Crystal & Space group & Case & Functional & Remark & E$_{surf}$ [J m-2] \\
\hline
InGa$_3$N$_2$As$_2$(010) surface & Cm, no. 8 & film thickness 7.2 Å & HSE03 & doubtful: it includes the strain energy of another functional's geometry & -0.2 \\
CaLaPTe & R3m & (11-20) surface, 19.5 Å film & LDA & doubtful: it includes the strain energy of another functional's geometry & 1.0 \\
Sc$_6$Te$_3$SeS$_2$(010) surface & C2/m, no. 12 & film thickness 5.8 Å & HSE06 & doubtful: it includes the strain energy of another functional's geometry & 0.9 \\
SrMgZnGe$_2$(100) surface & I-4m2, no. 119 & film thickness 10.9 Å & r2SCAN+SOC & - & 0.9 \\
MoPt$_2$(100) surface & Immm, no. 71 & film thickness 8.2 Å & MEAM (force field) & - & 2.6 \\
SrTaIr(100) surface & P4/nmm, no. 129 & film thickness 11.3 Å & PET-MAD-S 1.6 (machine-learned potential) & - & 1.5 \\
Mn$_2$Fe$_4$Ni(11-20) surface & R-3m, no. 166 & film thickness 3.6 Å & MEAM (force field) & - & 2.1 \\
GaAl2PSb2 & Imm2 & (100) surface, 10.5 Å film & LDA & doubtful: it includes the strain energy of another functional's geometry & 0.7 \\